Computed values

GaP (F-43m) with Be replacing 3.12% of the Ga atoms (7.7×10²⁰ cm⁻³), periodic charge-neutral doping, pristine r2SCAN lattice constants, SOC not included; HSE06 on r2SCAN geometries (remark: not checked against measurements); energy of the conduction valley at L relative to the band edge (undoped host) 0.240 eV; change on doping in the energy of the conduction valley at L relative to the band edge -0.004 eV; energy of the conduction valley at Γ relative to the band edge (undoped host) 0.508 eV; change on doping in the energy of the conduction valley at Γ relative to the band edge 0.003 eV